compound  symmetry  case  theory  remark  isotropic ²⁷Al hyperfine coupling a [MHz]  axial ²⁷Al hyperfine coupling b (A∥ = a + 2b) [MHz]
alpha-Al2O3  No. 167  Al-site P (P_Al), charge -1, spin 1/2, about C3 symmetry, nucleus: Al with 6 O at 1.87 to 1.98 Å, 3.18 Å from the atom with the most spin  r2SCAN on HSE06 geometries  the isotropic part lacks core polarization  -6.19  0.90
AlN  -  N-site C (C_N), charge 0, spin 1/2, about Cs symmetry, nucleus: Al with 3 N at 1.89 Å and 1 C at 1.93 Å, 1.93 Å from the atom with the most spin  DFT-HSE06  the isotropic part lacks core polarization  -23.0  1.00